With rev-vdW-DF2, we obtain for Mo2WS4Te2 [Cm] an effective mass of electrons of 0.58 m_0.
Calculations on the (101) surface of ZrCr2Al4 [I4/mmm] (7.9 Å film) with DFT-LDA yield a DOS within ~0.2 eV of E_F of 0.674 states/eV per atom.
Calculations on Cl on the S site (site 1 of 2) in Pt2S2SeTe [P21/m] (1 in every 8 substituted) with rev-vdW-DF2 yield a DOS within ~0.4 eV of E_F of 0.347 states/eV per atom.
Calculations on the (11-20) surface plane of NiFe2Mn [R-3m] (slab thickness = 4.9 Å) with HISS (remark: doubtful) yield a work function Φ of 3.61 eV.
With BEEF-vdW, we obtain for AuMg2Ba [Cmcm] a DOS within ~0.2 eV of E_F of 0.564 states/eV per atom.
Calculations on W on the Au site (next to 9 Au and 3 Sn) in zeta′-SnAu5 (1 in every 20 substituted) with HSE yield a DOS within ~0.4 eV of E_F of 0.301 states/eV per atom.
Calculations on the (010) surface plane of Rh2B [Pnma] (slab thickness = 5.7 Å) with HISS+SOC yield a DOS within ~0.2 eV of E_F of 0.349 states/eV per atom.
Calculations on SnIrRuTi [Imm2] with r²SCAN yield a bulk elastic modulus of 228 GPa.
Calculations on GaCo2Y2 [Cmmm] with r²SCAN (remark: doubtful) yield a lowest ω_opt(Γ) (< 0 if imaginary) of 105.3 cm-1.
With r²SCAN, we obtain for the (110) surface plane of AlRh2Ta [P4/mmm] (slab thickness = 4.1 Å) a DOS within ~0.2 eV of E_F of 0.687 states/eV per atom.
With rev-vdW-DF2, we obtain for Sb substituting for Cd in Cs2MgCdP2 [P-4m2] (1 in 8) a calculated widest gap in the density of states around E_F of 0.643 eV and a calculated highest occupied to lowest unoccupied eigenvalue gap of 0.000 eV.
Calculations on NiPd4Fe3 [I4/mmm] with BEEF-vdW yield a DOS within ~0.4 eV of E_F of 0.853 states/eV per atom, a spin polarization near the Fermi level of -64.08 % and a largest on-site spin moment of 3.109 μB.
With DFT-LDA, we obtain for a neutral As-on-In antisite defect in Ga3In2As4Sb [I-4m2] (30-atom cell, μ_i = μ_i(pure element)) (remark: doubtful: it includes the strain energy of another functional's geometry) an E_f of 1.37 eV.
With GGA-PBEsol, we obtain for La2NiPtO6 [P21/c] an aggregate shear-wave velocity V_S of 2.520 km/s and a Debye temperature from elastic constants of 367.0 K.
With HSE, we obtain for the (001) surface plane of La2Sb [Pnma] (slab thickness = 21.0 Å) a calculated band gap of 0.00 eV. In the lab, bulk La2Sb (I4/mmm) shows a band gap of 0 eV (a metal, no gap).
With HSE03, we obtain for the (101) surface plane of NiPdLa4 [P4/mcc] (slab thickness = 7.1 Å) (remark: doubtful: it includes the strain energy of another functional's geometry) a γ_surf of 0.76 J m⁻².
Calculations on the (010) surface plane of Co4Ir3 [P-1] (slab thickness = 10.4 Å) with GGA-PBEsol yield a DOS within ~0.2 eV of E_F of 1.438 states/eV per atom, a spin polarization near the Fermi level of -17.40 % and a largest on-site spin moment of 1.625 μB.
With r²SCAN, we obtain for InNiRhMg [F-43m] an a of 6.219 angstrom, a D_calc of 8.306 g/cc, a mean NN distance of 2.693 angstrom and a minimum distance between any two atoms of 2.693 angstrom.
With HSE, we obtain for TiZrHf4N6 [P3] a DOS within ~0.4 eV of E_F of 0.218 states/eV per atom.
With rev-vdW-DF2, we obtain for a neutral native Ca interstitial in Ga4NiRh3Ca2 [P-4m2] (30-atom cell, μ_i = μ_i(pure element)) (remark: doubtful: it includes the strain energy of another functional's geometry) an E_f of 3.03 eV.
With GGA-PBEsol, we obtain for the (001) surface of Pb2STe [C2/m] (14.3 Å film) a calculated direct band gap of 0.429 eV.
Calculations on the neutral Zr vacancy in WV3Zr2 [R-3m] (24-atom cell, μ_i = μ_i(pure element)) with r²SCAN+D3(BJ)-ATM+SOC (remark: doubtful: it includes the strain energy of another functional's geometry) yield an E_f of 5.09 eV.
Calculations on the (110) surface of YScN2 [I41/amd] (9.9 Å film) with r²SCAN yield a calculated band gap of 1.11 eV.
Calculations on Nb substituting for Cu in delafossite YCuO2 [R-3m] (25% Nb) with HSE yield a total magnetization of the cell of 2 μB.